Computed values

r2SCAN run on ordered Mo₀.₂₅W₀.₇₅Pt₂ (Immm) finished: mean separation ⟨d⟩ between tungsten and its 14 closest neighbors = 2.871 Å